Simulation summary

| formula | space group | functional | mean electron mass [electron masses] |
|---|---|---|---|
| La2AgPtO6 | C2/m | r2SCAN meta-GGA | 8.80 |